With DFT-HSE06, we obtain for a (110) slab of half-Heusler RhHfAs (F-43m) (8.5 Å thick film) a calculated VBM–CBM gap of 0.3 eV.
Calculations on the (100) surface of FrLiZnPo2 (I-4m2) (6.8 Å film) with DFT-HSE06 yield a calculated VBM–CBM gap of 1.4 eV.
With DFT-r2SCAN, we obtain for FeSr2O3 (Immm) a calculated VBM–CBM gap of 0.2 eV.
Calculations on a (11-20) slab of ordered Cd0.4Hg0.6S0.4Te0.6 (R3m) (6.6 Å thick film) with DFT-HSE06 yield a calculated VBM–CBM gap of 1.7 eV.